Simulation summary

1. Ag2PbIrCl8 (P2/m), 193Ir Mössbauer spectrum: r2SCAN+rVV10 Ir quadrupole splitting -0.61 mm/s, EFG V_zz (Ir) -3.95 ×10²¹ V/m², EFG asymmetry parameter η at the Ir site 0.16
2. rhombohedral Ba-Au-Ga compound BaAuGa₂ (R3̄m), 197Au Mössbauer resonance: DFT (r2SCAN) Au quadrupole splitting 2.14 mm/s, EFG V_zz (Au) 20.2 ×10²¹ V/m², EFG asymmetry parameter η at the Au site 0.00
3. rhombohedral Sc-Rh-Ir compound Sc₄Rh₂Ir (R3̄m), 193Ir Mössbauer resonance: DFT (r2SCAN) Ir quadrupole splitting -0.23 mm/s, EFG V_zz (Ir) -1.47 ×10²¹ V/m², EFG asymmetry parameter η at the Ir site 0.00
4. orthorhombic copper zinc gold oxide (CuZnAuO₄) (Imma), 197Au Mössbauer resonance: DFT (r2SCAN) Au quadrupole splitting -1.04 mm/s, EFG V_zz (Au) -9.79 ×10²¹ V/m², EFG asymmetry parameter η at the Au site 0.15
5. tetragonal strontium nickel iridium germanide (Sr₂Ni₃IrGe₄) (P4̄m2), 193Ir Mössbauer resonance: DFT (r2SCAN) Ir quadrupole splitting -0.10 mm/s, EFG V_zz (Ir) -0.63 ×10²¹ V/m², EFG asymmetry parameter η at the Ir site 0.00
6. RbIrF6 (R-3m), 193Ir Mössbauer spectrum: DFT (r2SCAN) Ir quadrupole splitting -7.73 mm/s, EFG V_zz (Ir) -50.1 ×10²¹ V/m², EFG asymmetry parameter η at the Ir site 0.00
7. monoclinic Ca-Ir-In compound Ca₈IrIn₂ (C2/m), 193Ir Mössbauer resonance: DFT (r2SCAN) Ir quadrupole splitting -2.09 mm/s, EFG V_zz (Ir) -12.5 ×10²¹ V/m², EFG asymmetry parameter η at the Ir site 0.72
8. tetragonal Sc-Ir-Pt compound Sc₃Ir₂Pt (P4/mmm), 193Ir Mössbauer resonance: DFT (r2SCAN) Ir quadrupole splitting 1.40 mm/s, EFG V_zz (Ir) 9.09 ×10²¹ V/m², EFG asymmetry parameter η at the Ir site 0.00
9. hexagonal cesium rubidium gold phosphide (Cs₂Rb₃AuP₂) (P6₃/mmc), 197Au Mössbauer resonance: r2SCAN+rVV10 Au quadrupole splitting -6.65 mm/s, EFG V_zz (Au) -62.7 ×10²¹ V/m², EFG asymmetry parameter η at the Au site 0.00
10. tetragonal Y-Pt-Au-Ga compound YPtAuGa₂ (P4/nmm), 197Au Mössbauer resonance: DFT (r2SCAN) Au quadrupole splitting -0.19 mm/s
11. orthorhombic Pd-Au-In compound Pd₁₄AuIn (Amm2), 197Au Mössbauer resonance: DFT (r2SCAN) Au quadrupole splitting 1.13 mm/s, EFG V_zz (Au) 10.5 ×10²¹ V/m², EFG asymmetry parameter η at the Au site 0.31
12. orthorhombic Ag-Au-Zn compound Ag₃Au₂Zn (Cmmm), 197Au Mössbauer resonance: DFT (r2SCAN) Au quadrupole splitting -0.36 mm/s, EFG V_zz (Au) -3.26 ×10²¹ V/m², EFG asymmetry parameter η at the Au site 0.56